Computed values

Crystal, Space group, Theory, Result
ordered Ag3Ta0.5Nb0.5Te4, P-4m2, r²SCAN+rVV10, calculated SOC-corrected band gap 1.12 eV
Ni4Cu5, I4/mmm, r²SCAN, ρλ along the worst axis 8.13 ×10⁻¹⁶ Ω m²; charge-current spin polarization Pj 54 %
VFeRh4Zn2, P4/mmm, r²SCAN, average QTAIM charge of V 1.29 e; average QTAIM charge of Fe 0.74 e; average QTAIM charge of Rh -0.69 e; average QTAIM charge of Zn 0.37 e
Ba2Au7Ga, P-4m2, r²SCAN, ρλ along the worst axis 47.4 ×10⁻¹⁶ Ω m²
Cs2LaTa6O3Br15, P-31c, r²SCAN+rVV10 shifted to the HSE06 gap, calculated E_onset − Eg 0.07 eV; threshold energy for direct absorption of 10 per micrometer 3.43 eV; direct contribution to the absorption coefficient at 589 nm 0.00 per μm; maximum theoretical PV efficiency for a 0.5-micrometer-thick absorber (direct absorption only) 16.4 %
CaCuZn2, R3m, r²SCAN, enthalpy of formation -0.22 eV/atom
Fr2AmCl8, C2/m, r²SCAN+rVV10, shortest Cl–Cl distance 2.05 Å; nearest-neighbour Am–Cl distance 2.56 Å; nearest-neighbour Fr–Cl distance 3.59 Å
Sr3NpZr2N6, C2/m, r²SCAN, DOS(EF) (with SOC) 0.11 per eV per atom